Crystal & Space group & Case & Functional & ⁵⁷Fe Mössbauer isomer shift δ [mm/s] \\
\hline
FeRh4Al5 & P4/mmm, tetragonal & element: Fe & r2SCAN, calibrated & 0.27 \\